[r2SCAN] silver fluoride AgF3 in R-3c: calculated least direct gap = 0.64 eV
[HSE06] CCsN in R3m: calculated band gap = 6.24 eV
[r2SCAN+U] yttrium copper titanium oxide Y2CuTiO6 in P21/c: magnetic moment = 0.00 μB per atom
[PBE] SrCa in Pm-3m: volume = 47.8 Å³ per atom